FeRhO4 [#109] by r²SCAN+U → mass density 6.01 g/cc, DOS(EF) 0.256 per eV per atom
MnFeB [#127], NSP calculation by r2SCAN meta-GGA → mass density 7.99 g/cc, E_coh per atom 4.68 eV per atom, DOS(EF) 1.29 per eV per atom
Na5InO4 [#115] by r2SCAN meta-GGA → mass density 3.19 g/cc, E_coh per atom 3.43 eV per atom
BaZr(PO4)2 [P-3m1] by r2SCAN meta-GGA → mass density 3.82 g/cc, formation energy with respect to competing phases 7 meV/atom, E_coh per atom 6.17 eV per atom
Ba3AsAt3 [#11] by r2SCAN meta-GGA → mass density 5.38 g/cc, formation energy with respect to competing phases 8 meV/atom
ZnMnTc2O6 [#146] by r²SCAN+U → mass density 6.31 g/cc, formation energy with respect to competing phases 27 meV/atom
KNaV2O6 [#15] by r²SCAN+U → mass density 2.63 g/cc
Gd2ZnS4 [#7] by GGA-PBE → mass density 5.42 g/cc, formation energy with respect to competing phases 56 meV/atom, E_coh per atom 4.64 eV per atom
Sr2ScOsO6 [#87] by GGA-PBE → mass density 6.45 g/cc, formation energy with respect to competing phases -50 meV/atom, E_coh per atom 5.96 eV per atom, DOS(EF) 0.06 per eV per atom
lithium hexahydroxyplatinate [#147] by r²SCAN+rVV10 → mass density 4.74 g/cc, formation energy with respect to competing phases -4 meV/atom, E_coh per atom 3.97 eV per atom
La3CdMn4O12 [R-3c] by r²SCAN+U → mass density 6.70 g/cc, formation energy with respect to competing phases 10 meV/atom, DOS(EF) 0.09 per eV per atom
barium calcium carbonate [#148] by r2SCAN meta-GGA → mass density 3.48 g/cc, formation energy with respect to competing phases 18 meV/atom, E_coh per atom 6.07 eV per atom [expt.: BaCa(CO3)2 (phase not stated): density = 3.65 g/cm³]
CeHgF6 [#11], NSP calculation by r2SCAN meta-GGA → mass density 7.19 g/cc, E_coh per atom 4.31 eV per atom
Na6BiH2Br [P63/mmc] by r²SCAN+rVV10 → mass density 3.37 g/cc, formation energy with respect to competing phases 40 meV/atom, E_coh per atom 2.19 eV per atom
Sr2ScO3F [#129] by r²SCAN+rVV10 → mass density 4.58 g/cc, formation energy with respect to competing phases 23 meV/atom, E_coh per atom 6.13 eV per atom
SrMnSb2 [#129] by r2SCAN meta-GGA → mass density 5.63 g/cc, formation energy with respect to competing phases -32 meV/atom, E_coh per atom 3.29 eV per atom, DOS(EF) 0.16 per eV per atom